{"formula": "B1 MgO", "case": "B substitutional on Mg paired with an interstitial H atom, charge 0, C3v symmetry, atom: the defect's H, with 1 B as neighbours", "xc": "r2SCAN meta-GGA", "ωE (stiffest axis, all other atoms clamped) [cm-1]": 2942, "middle principal Einstein frequency of the atom with the rest of the lattice held fixed [cm-1]": 1180, "Einstein-oscillator wavenumber ν̃_E for one atom vibrating along its axis of smallest force constant in an otherwise rigid lattice [cm-1]": 1178}
{"formula": "CO adsorbed on a bare Si0.5Ge0.5(100) slab, p(2×2), dimers buckled", "case": "coverage 0.82 per nm², intact", "xc": "r2SCAN+rVV10", "remark": "one random arrangement of the alloy", "shortest adsorbate–surface C–Si distance [Å]": 1.84, "largest change in C-O bond length on adsorption [Å]": 0.013}